{"compound": "Co4Ga3Pb", "space_group": "R-3m", "method": "MACE-MPA-0 (machine-learned potential)", "remark": "without LO-TO splitting", "highest phonon wavenumber at q = 0 (without LO–TO splitting) [1/cm]": 221}
{"compound": "CuRuFeAl", "space_group": "F-43m", "method": "PBEsol", "heat of formation [eV per atom]": -0.05}